First-principles data

wurtzite AlP in P63mc, (11-20) surface, 9.7 Å film by PBEsol => ionization potential 5.8 eV